{"compound": "(100)-oriented Si0.5Ge0.5 in the 2×1 dimer reconstruction with one chemisorbed Cl at every dimer atom", "system": "C atom (in C4H10AlO; bonded to H, O and 2 C) of reacted AlMe2(OiPr) (split into C4H10AlClO (with Cl from the slab, with no bond to the surface) and CH3 (on Ge)), coverage 0.82 per nm²", "method": "PBEsol ΔSCF on r2SCAN+rVV10 geometries", "remark": "its lab check passed, but had no case like this; one random arrangement of the alloy; other products may be lower", "C 1s binding energy (referenced to the vacuum level of the adsorbate-free surface, calibrated to one measured line) [eV]": 291.22}
{"compound": "Si–N bond-breaking reaction between H3PO4 and Si(OH)3-NH2 (silicon nitride in the cluster approximation) under aqueous conditions", "system": "no further explicit waters, etchant at 1 mol/L, associative path", "method": "PBE0-D3(BJ)/SMD//B3LYP-D4", "remark": "this method missed its lab check", "Gibbs free energy of the reactant complex relative to the separated reactants at 25 °C [kJ/mol]": -24.2, "Gibbs free energy of the first transition state (Si-O bond formation) relative to the separated reactants at 25 °C [kJ/mol]": -13.1, "ΔG of the adduct intermediate with respect to the separate reactants at 25 °C [kJ/mol]": -43.0, "relative free energy of TS2 at 25 °C (Si-N cleavage, separated reactants taken as zero) [kJ/mol]": -18.7, "free energy of the product complex with respect to the isolated reactants at 25 °C [kJ/mol]": -86.6}
{"compound": "initially bare TiN(100), then modified (N replaced by 3 F: 2.8 per nm²)", "system": "recoil ejection of F from the surface, kick along the outward normal to the F atom, which has 4 F-Ti bonds to the surface and lies 2.13 Å below the highest atom, 0.71 nm² cell at 0 K, one trajectory after a recoil of 7.93 eV", "method": "r2SCAN molecular dynamics", "remark": "the fragment may still share charge with the slab where its flight was stopped", "local magnetic moment in the atomic spheres of the F at 6.05 fs [μ_B]": 0.00, "local magnetic moment in the atomic spheres of the F at 12.34 fs [μ_B]": 0.00, "local magnetic moment in the atomic spheres of the F at 17.98 fs [μ_B]": 0.00, "local magnetic moment in the atomic spheres of the F at 25.53 fs [μ_B]": 0.00, "local magnetic moment in the atomic spheres of the F at 34.14 fs [μ_B]": 0.00, "local magnetic moment in the atomic spheres of the F at 43.79 fs [μ_B]": 0.00}
{"compound": "zincblende indium phosphide", "system": "In vacancy complexed with Se at the P position (V_In–Se_P), in its lowest form at each charge", "method": "r²SCAN", "remark": "the spin is unsure", "algebraically smallest eigenvalue of Pij, the elastic dipole tensor, in the 0 charge state (positive if the crystal expands) [eV]": -5.8, "intermediate principal elastic dipole component, charge 0 (sign convention: positive = expansive) [eV]": -5.4, "maximum eigenvalue of the elastic dipole tensor Pij for q = 0 (positive = expansive) [eV]": -0.6}
{"compound": "decomposition of adsorbed Mo(cyclo[CCHCHCHCH]) to an adsorbed molybdenum atom and adsorbed cyclo[CCHCHCHCH] on the silicon-terminated (110) surface of Mo5Si3", "method": "optB88-vdW//rev-vdW-DF2", "remark": "this method puts whole depositions too far uphill", "ΔE of reaction with adsorbates at infinite separation [eV]": 1.60}
{"compound": "Si2H6 on Cl/Rh(211) at an Cl precoverage of 5.6 atoms/nm²", "system": "1.07 nm² cell", "method": "rev-vdW-DF2", "remark": "an adsorbed state may be short-lived; only a state on top of the layer, and a chemisorbed one may have been missed; it may split as it lands", "net adsorbate charge (Bader partitioning of the electron density) [e]": 0.01, "work function change upon adsorption, ΔΦ [eV]": -0.04, "upper end of the adsorbate's harmonic vibrational spectrum [cm⁻¹]": 2161}
{"compound": "OH-terminated α-cristobalite SiO2(101) with 4.9 single Si-OH groups per nm²", "system": "band of the Si-O stretch of OH bonded to Si (mixed with the motion of the slab's own bonds; 3 modes per cell) at the reacting site after the step O-HfCl3* + HCOOH → O-HfCl2(O2CH)* + HCl (earlier: HfCl4 binds at O-H and loses Cl as HCl), 1.6 nm² cell", "method": "r2SCAN+rVV10", "remark": "not checked against measurements; the product may have lower forms", "integrated IR absorption intensity per cell, polarised along the surface normal [km/mol]": 94}
{"compound": "near-interface oxygen vacancy in a-Al2O3/a-SiO2", "system": "0.9 Å into the amorphous SiO2 from interface 1, total charge 0, reaction: Si-Si + a free H atom → Si• + H-Si, or a bridge of H", "method": "LC-ωPBE", "remark": "one path at one site in one model; not checked against measurements", "ETS relative to the isolated neutral site and a free H atom [eV]": 0.13, "relative energy of the final state, neutral site plus free H atom as reference [eV]": -0.21}
{"compound": "Ni occupying an interfacial Si site in the coincidence-matched Si-terminated CoSi2(111)/β-Si3N4(0001) heterostructure", "system": "substituting for Si 2.3 Å from the interface plane, one solute atom per 0.49 nm², matched at 4:1 surface cells, rotated by 0°, Si3N4 strained by -1.2% and -1.2%", "method": "r²SCAN", "remark": "not checked against measurements; an idealized interface, with no sites tried inside the Si3N4; depends on the coverage, as the cell is narrow", "segregation energy from substitutional solution in the CoSi2 bulk (negative when the solute is bound) [eV]": -0.35}
{"compound": "amorphous Ga-Zn mixed oxide with a molar Ga-to-Zn ratio of 5:1", "system": "Ga atom (bonded to 4 O; 2.82 Å from the defect) at interstitial H (charge -1; as H on metal; nearest metals Ga at 1.5 Å, Zn at 2.1 Å, Ga at 2.5 Å, Ga at 2.8 Å and Ga at 2.9 Å)", "method": "HSE06 on r2SCAN geometries", "remark": "such values missed their lab check; a learned potential made the glass; usually not the lowest form at this charge; the sign means little, as η is near 1", "⁷¹Ga NMR quadrupolar coupling parameter C_Q [MHz]": 12.8}
{"compound": "an As vacancy near the interface of HfO2 on In-terminated InAs(001)", "system": "1.9 Å into the InAs from interface 1, the upper cation-terminated (001) face of InAs against HfO2, at a site bonded to 4 In", "method": "TASK", "remark": "one site in one model; shallow levels aren't counted", "sole stable charge state within the InAs band gap [e]": 1}
{"compound": "4H-silicon carbide", "space_group": "P63mc, hexagonal", "system": "C interstitial complexed with vanadium at the Si position, 4H polytype, charge +2, spin 1/2, on the quasi-cubic site of Si, about Cs symmetry, nucleus: C with 1 C at 1.44 Å and 3 Si at 1.90 to 1.99 Å, 2.92 Å from the atom with the most spin", "method": "r2SCAN on HSE06 geometries", "remark": "in a test radical the isotropic part was over 25% off the all-electron value", "isotropic ¹³C hyperfine coupling constant [MHz]": -2.08, "¹³C anisotropic hyperfine parameter b (A∥ = a + 2b) [MHz]": 4.12}
{"compound": "amorphous La2O3 network", "system": "reaction La-O + H2 → La-H + H-O of one molecule with one La-O bond, mean over 2 typical bonds", "method": "r2SCAN+rVV10", "remark": "barely checked against measurements; a learned potential made the glass; probably about 0.2 eV too low, to judge by coupled cluster on molecules; the search is unsure in glasses with a metal; many such bonds gave no path; the molecule may have easier ways to react; at some sites the attacked bond doesn't fully break; the product is barely a minimum; at some sites it includes a lasting rearrangement of the glass", "energy of the transition state with respect to the separated reactants (free molecule and glass) [eV]": 0.87}
{"compound": "bare m-HfO2(-111) surface", "system": "one impact of a neutral 5 eV Cl atom, incident along the normal, on a line that passes 0.80 Å from O 1.2 Å below the top and 1.59 Å from Hf 1.2 Å below the top, slab at 0 K", "method": "r2SCAN molecular dynamics", "remark": "not checked against measurements; one trajectory, not a mean", "relaxed depth of the retained Cl under the host's uppermost atom, negative when above [Å]": -1.0, "N_broken, slab bonds still broken between remaining atoms after relaxing": 0.00}
{"compound": "elementary step Rh(CH2CHCH2)(CO)2* → Rh(CO)2* + CH2CHCH2* on the Al/Rh termination of RhAl(110) in the presence of 15.8 preadsorbed Rh atoms/nm²", "system": "1.01 nm² cell", "method": "RPBE//rev-vdW-DF2", "remark": "the saddle is mainly another motion than the bond's breaking", "ETS − E(gas-phase reactant) [eV]": -0.34}
{"compound": "a single Ru adatom at a B step (with a triangular microfacet) of Hf(0001)", "method": "GGA-PBEsol", "remark": "the adatom is metastable, as it's lower once it enters or rearranges the surface", "distance to the nearest Hf atom at the step's foot [Å]": 2.43, "magnitude of the Hirshfeld spin moment at the step's foot [μ_B]": 0.00}
{"compound": "non-crystalline In–Ga–Zn oxide with [In]:[Ga]:[Zn] = 2:3:1", "system": "O atom (neighbours Ga at 1.87 Å (which has 5 O), Ga at 1.92 Å (4 O), Zn at 2.05 Å (5 O); 2.42 Å from the defect) at an O vacancy holding one H (charge -1; as H on metal; the missing O was bonded to 1 In, 2 Ga and 1 Zn; nearest metals Zn at 1.6 Å, Ga at 2.0 Å, Ga at 2.1 Å, In at 2.5 Å and Ga at 2.9 Å)", "method": "r²SCAN", "remark": "such values missed their lab check; a learned potential made the glass; it may ionize in a larger cell; metals trap two of the electrons, and in HSE06 such forms are almost never as stable as charge +1", "NQCC C_Q for ¹⁷O [MHz]": 5.70, "quadrupole asymmetry parameter η": 0.17}
{"compound": "wurtzite-structure AlN containing 16.7 at.% zinc and 16.7 at.% zirconium relative to total cations", "system": "(0001) film at -2% biaxial strain, one quasi-random Al32Zn8Zr8N48 cell, uniform polarization reversal through the layered hexagonal structure", "method": "GGA-PBEsol", "remark": "the same calculation in r2SCAN+rVV10 missed its lab check; real films switch at far lower fields", "intrinsic Ec from the steepest slope of the path (forward) [MV/cm]": 33.7, "Ec,int from the path's maximum slope, backward direction [MV/cm]": 33.6}
{"compound": "PH2(a) → PH(a) + H(a) on RuAl(110)-Al/Ru", "method": "optB88-vdW//rev-vdW-DF2", "remark": "not checked against measurements", "ΔE of reaction with adsorbates at infinite separation [eV]": -0.29}
{"compound": "wurtzite GaN", "space_group": "P63mc", "system": "As on N's site next to B on Ga's site, charge +1, spin 1/2, about Cs symmetry, nucleus: As with 1 B at 2.22 Å and 3 Ga at 2.30 to 2.31 Å, part of the defect and with the most spin", "method": "HSE", "remark": "the isotropic part lacks core polarization; in a test radical the isotropic part was over 25% off the all-electron value", "A_iso(⁷⁵As) [MHz]": 124, "⁷⁵As anisotropic HFCC (A∥ − A_iso)/2 [MHz]": 167}
{"compound": "Ru substituting for Al at the Σ9 (221)[1-10] symmetric tilt grain boundary in CsCl-type NiAl", "system": "4.06 solute atoms per nm²", "method": "PBEsol + Landauer transport", "remark": "the same calculation in r2SCAN missed its lab check on pure metals' clean boundaries; a lower structure may exist; may not be converged", "excess specific resistance relative to the clean boundary [fΩ m²]": 0.37, "areal resistance [fΩ m²]": 1.43, "average electron reflection coefficient [%]": 60.3, "area-normalized Landauer conductance [×10¹⁵ S/m²]": 0.4217}
{"compound": "Si dangling bond with three Si back-bonds in the near-interface region of Si(001) covered by SiO2", "system": "0.7 Å into the Si from interface 2, total charge +1, reaction: Si-H → bare Si + H on a nearby anion", "method": "r²SCAN", "remark": "one path at one site in one model; the same calculation in HSE06 missed its lab check", "energy of the transition state relative to the neutral passivated site alone and a hole at the valence-band edge of Si [eV]": 2.44, "energy of the final state relative to the neutral passivated site alone and a hole at the valence-band edge of Si [eV]": 2.22}
{"compound": "HfSiO4", "space_group": "I41/amd", "system": "interstitial He, in the lowest form on its migration path", "method": "r²SCAN", "remark": "not checked against measurements", "algebraically smallest eigenvalue of Pij, the elastic dipole tensor, in the 0 charge state (positive if the crystal expands) [eV]": 0.4, "intermediate principal elastic dipole component, charge 0 (sign convention: positive = expansive) [eV]": 2.1, "maximum eigenvalue of the elastic dipole tensor Pij for q = 0 (positive = expansive) [eV]": 6.7}
{"compound": "wurtzite aluminum nitride", "space_group": "P63mc, hexagonal", "system": "Al vacancy complexed with Ge at the Al position (V_Al–Ge_Al), charge -1, spin 1/2, about Cs symmetry, nucleus: Ge with 4 N at 1.79 to 1.91 Å, part of the defect, 4.9 Å from the atom with the most spin", "method": "HSE", "remark": "the isotropic part lacks core polarization", "⁷³Ge isotropic HF parameter a [MHz]": -0.04, "⁷³Ge dipolar hyperfine constant T (A∥ = a_iso + 2T) [MHz]": -0.06}
{"compound": "monoclinic gallium oxide", "system": "Sn at the Ga position complexed with Mg at the Ga position (Sn_Ga–Mg_Ga), charge +1, spin 1/2, on the Ga site with 6 O at a mean 2.00 Å and the Ga site with 6 O at a mean 2.00 Å, about C1 symmetry, nucleus: O with 3 Ga at 1.84 to 1.96 Å, 3.03 Å from the atom with the most spin", "method": "PBEsol on HSE06 geometries", "¹⁷O Fermi contact term [MHz]": -4.52, "¹⁷O anisotropic hfi parameter (A∥ − a)/2 [MHz]": -8.66, "¹⁷O CQ [MHz]": 4.05, "∫(ρ↑ − ρ↓) dV over the atom's Voronoi cell [electrons]": 0.055}
{"compound": "AlIr", "space_group": "Pm-3m, cubic", "system": "La diffusing by the vacancy mechanism, on Ir's site, paired with a vacancy of Ir", "method": "PBEsol on r2SCAN geometries", "remark": "not checked against measurements; may not be converged with the cell's size; the host rearranges differently round the pair and the lone vacancy", "vacancy–solute binding energy, positive for attraction [eV]": 0.91}
{"compound": "Al3Ru2", "space_group": "I4/mmm, tetragonal", "system": "freestanding (110) thin film (t = 0.65 nm), 3 atomic layers, 300 K, current along [1-10]", "method": "r²SCAN", "remark": "not checked against measurements", "width-normalised Sharvin conductance GSh/W [G₀/nm]": 5.55, "G_ballistic/A [×10¹⁵ S/m²]": 0.659, "specific ballistic conductance (G/A) divided by its bulk value": 1.28, "conductivity ratio σ/σ_bulk assuming equal, constant relaxation times": 0.917}
{"compound": "amorphous In-Zn mixed oxide with a molar In-to-Zn ratio of 1:5", "system": "O atom (bonded to 4 Zn; 3.00 Å from the defect) at an O vacancy holding two H (charge +2; as one H on metal and a hydroxyl; the missing O was bonded to 4 Zn; nearest metals Zn at 1.9 Å, Zn at 2.0 Å, Zn at 2.2 Å, Zn at 2.4 Å and Zn at 2.7 Å)", "method": "LAK on r2SCAN geometries", "remark": "such values missed their lab check; a learned potential made the glass", "NQCC C_Q for ¹⁷O [MHz]": -3.38}
{"compound": "CHCHCCHCCHCH on the (001) face of Al/Cu-terminated η2-CuAl in the b < c < a setting", "method": "r2SCAN+rVV10//rev-vdW-DF2", "remark": "the same calculation in rev-vdW-DF2 missed its lab check", "formation energy ΔEf with respect to gaseous CH4 and H2 [eV]": 9.49}
{"compound": "interstitially incorporated H2 molecule in amorphous indium-gallium oxide (In:Ga molar ratio of 1:2)", "method": "DD-PBE0", "remark": "a learned potential made the glass; not checked against measurements", "standard deviation of the lowest single-hop H2 migration barrier over void-adjacent sites in charge state 0 [eV]": 0.48}
{"compound": "gaseous Mn(CF3)(CO)5", "system": "name: pentacarbonyl(trifluoromethyl)manganese", "method": "binary-encounter-Bethe (BEB) theory on Hartree-Fock orbitals with an ωB97M-V threshold", "remark": "not checked against measurements; its ionization threshold is unsure", "10 eV total electron ionisation (EI) cross-section [Å²]": 0.105, "12 eV total electron ionisation (EI) cross-section [Å²]": 0.380, "15 eV total electron ionisation (EI) cross-section [Å²]": 0.999, "20 eV total electron ionisation (EI) cross-section [Å²]": 2.74, "30 eV total electron ionisation (EI) cross-section [Å²]": 8.66, "50 eV total electron ionisation (EI) cross-section [Å²]": 15.3}
{"compound": "amorphous Ga-Zn oxide (Ga:Zn = 1:5)", "system": "Ga atom (bonded to 5 O; 3.76 Å from the defect) at interstitial H (charge -1; as a hydroxyl; nearest metals Zn at 2.3 Å, Zn at 2.3 Å, Zn at 2.4 Å, Zn at 2.4 Å and Zn at 2.5 Å)", "method": "r²SCAN", "remark": "not checked against measurements; a learned potential made the glass; it may ionize in a larger cell; metals trap two of the electrons, and in HSE06 such forms are almost never as stable as charge +1; includes a lasting rearrangement of the glass; without the cell's charged background, about 0.2 eV higher per unit of positive charge; with the core hole its sign may differ", "initial-state gallium 1s core-electron binding energy minus its mean value in the film without defects [eV]": -0.02, "Ga 1s binding energy shift in the initial-state approximation, relative to the same atom without the defect [eV]": -0.17}